[r2SCAN] a-GaZnO (Ga:Zn = 1:2), O atom (bonded to 4 Zn; 2.68 Å from the defect) at an O vacancy holding two H (charge 0; as two H on metals; the missing O was bonded to 1 Ga and 3 Zn; nearest metals Zn at 1.6 Å, Ga at 1.9 Å, Zn at 1.9 Å, Zn at 3.0 Å and Zn at 3.2 Å) (remark: not checked against measurements; a learned potential made the glass; with the core hole its sign may differ): O 1s BE shift (initial state only) vs. mean O BE of the defect-free film = -0.39 eV, change in the atom's initial-state O 1s binding energy on introducing the defect = -0.51 eV
[HSE06] zinc monoselenide, substitutional W impurity at the Zn site: most positive stable charge state = 2 e, lowest stable charge state q = 0.00 e